| Compound | Symmetry | Case | Functional | Remark | Electron affinity [eV] | measured |
|---|---|---|---|---|---|---|
| MgV<sub>2</sub>O<sub>6</sub> | C2/m | (010)-oriented surface, 5.2 Å thick film | BLYP | - | 4.84 | - |
| GaAl2Sb3 | P3m1 | (11-20) surface, 4.4 Å film | hybrid DFT (HSE06) | - | 3.53 | - |
| ordered In<sub>0.6</sub>Al<sub>0.4</sub>As<sub>0.2</sub>Sb<sub>0.8</sub> | R3m | (11-20)-oriented surface, 8.9 Å thick film | DFT (PBEsol) | - | 4.03 | - |
| In2Hf2O7 | C2/m | (010) surface, 4.5 Å film | DFT (PBE) | - | 4.05 | - |
| In<sub>2</sub>AlP<sub>2</sub>As | Imm2 | (100)-oriented surface, 6.2 Å thick film | HSE06@PBE | - | 4.43 | - |
| CdSnO3 | Pnma | (001) surface, 11.0 Å film | DFT (PBEsol) | - | 5.91 | - |
| Sb4Se3Te3 | Pm | sheet, 3 layers | PBE+D3(BJ) | doubtful | 4.95 | - |
| M'-YTaO<sub>4</sub> | - | (010)-oriented surface, 11.1 Å thick film | DFT (PBE) | - | 3.39 | - |
| ordered In<sub>0.4</sub>Al<sub>0.6</sub>P<sub>0.8</sub>As<sub>0.2</sub> | Imm2 | (100)-oriented surface, 6.0 Å thick film | DFT (PBE) | - | 5.02 | - |
| AlTaO<sub>4</sub> | C2/m | (110)-oriented surface, 10.9 Å thick film | HSE06@PBE | - | 2.56 | - |
| Ag<sub>2</sub>S | Cmcm | (100)-oriented surface, 4.6 Å thick film | DFT (PBE) | - | 3.46 | Ag2S (P21/c): electron affinity = 3.66 eV |
| Th<sub>2</sub>CeO<sub>6</sub> | Immm | (001)-oriented surface, 11.7 Å thick film | r²SCAN+D4 | - | 2.66 | - |
| ScInN2 | P4/mmm | (110) surface, 9.1 Å film | DFT (PBE) | - | 3.47 | - |
| ordered Sn<sub>0.5</sub>Ge<sub>0.5</sub>Se<sub>2</sub> | C2/m | free-standing 2D crystal, N = 2 layers | PBE+D3(BJ) | - | 5.57 | - |
| ordered BiSbS<sub>1.5</sub>Te<sub>1.5</sub> | - | free-standing 2D crystal | optB88-vdW | doubtful | 5.36 | - |
| Si<sub>3</sub>GeSn<sub>2</sub> | Imm2 | (100)-oriented surface, film thickness: 8.2 Å, termination: H | DFT (r2SCAN) | - | 3.54 | - |
| Bi3SbSe2Te4 | - | sheet | DFT (PBEsol) | doubtful | 4.52 | - |
| CaHfO<sub>2</sub>F<sub>2</sub> | R3m | (11-20)-oriented surface, 5.5 Å thick film | DFT-LDA | - | 2.90 | - |
| β-Ge3N4 | P63/m | (0001) surface, 4.7 Å film | PBE+D3 | - | 5.69 | - |
| β-GaS | P63/mmc | sheet, 3 layers | hybrid DFT (HSE06) | - | 3.72 | - |
| orthorhombic tridymite (SiO<sub>2</sub>) | C222<sub>1</sub> | (110)-oriented surface, 13.2 Å thick film | DFT-LDA | - | 5.30 | SiO2 (phase not stated): electron affinity = 0.9 eV |
| ordered Sn<sub>0.5</sub>Ge<sub>0.5</sub>Bi<sub>2</sub>Se<sub>2</sub>Te<sub>2</sub> | - | free-standing 2D crystal | DFT (PBEsol) | doubtful | 4.78 | - |
| ordered PbS<sub>0.8</sub>Se<sub>0.2</sub> | C2/m | (010)-oriented surface, 6.4 Å thick film | DFT (PBE) | - | 4.27 | - |
| ordered Ga<sub>0.5</sub>Al<sub>0.5</sub>N | P4/mmm | (110)-oriented surface, 16.6 Å thick film | DFT (PBEsol) | - | 3.57 | - |